Formula	Symmetry	System	Theory	Result
Rh5Sn3	Cmmm	-2.4% biaxial strain in the (001) plane	PET-MAD-S 1.6 (machine-learned potential)	E_strain 12.76 meV/atom; mean in-plane stress σ_∥ (positive = tensile) -5.564 GPa
At2Ca	P-3m1, No. 164	(0001) in-plane biaxial strain of +2%	CAM-B3LYP	calculated energy gap 6.38 eV
Ge2O5Zn	P-1, No. 2	-	MACE-MPA-0+D3(BJ) (machine-learned potential)	lowest optical-branch frequency at the BZ center (negative for an imaginary mode) 91.14 cm⁻¹
CaPb2O5 (calcium lead oxide)	C2/c, No. 15	-	PBEsol+D3	mean atomic volume 15.3 Å3/atom